Calculated properties

According to r²SCAN, TiWB4 (Immm, #71) has a ΔH_f of -0.66 eV atom⁻¹. According to r²SCAN, lead hafnate (PbHfO3) (Imma, #74) (no spin) has a ΔH_f of -2.75 eV atom⁻¹. At the r²SCAN level, thorium diselenide (ThSe2) (Fm-3m, #225) shows a ΔH_f of -2.01 eV atom⁻¹. According to r²SCAN, InSn2Cl5 (P21/c, #14) has a ΔH_f of -1.11 eV atom⁻¹. According to r²SCAN, RbAl(SO3)(OH)2 (Ama2) has a ΔH_f of -1.90 eV atom⁻¹. At the r²SCAN level, LiIrPtAl (F-43m) shows a ΔH_f of -0.84 eV atom⁻¹. According to r²SCAN, tantalum oxide dichloride (TaOCl2) (C2/m, #12) has a ΔH_f of -2.11 eV atom⁻¹. As measured, TaOCl2 (phase not stated) has a formation enthalpy of -188 kcal/mol (298 K). At the r²SCAN+rVV10 level, NiAs-type nickel bismuthide shows a ΔH_f of 0.00 eV atom⁻¹. When it is measured, the formation enthalpy is -1.85 kcal/mol (298 K).